First-principles data

Within r2SCAN+D3(BJ), Bi substituting for Ti in TiSe2O6 [R3] (1 out of 4) (remark: doubtful) is found to have a cell parameter along the c axis of 18.97 Å.